Calculated properties

clean wz-ZnO(10-10) surface, surface Zn atom (bonded to 3 O, and to O of the adsorbate; level with the adsorbate-free surface's top heavy atom) beside reacted acetic acid (split into C2H3O2 (on Zn) and H (on O)), coverage 0.75 per nm² by PBEsol ΔSCF on r²SCAN+rVV10 geometries (remark: other products may be lower) → core-level Zn 2p3/2 binding-energy shift (relative to the substrate's own line) 0.58 eV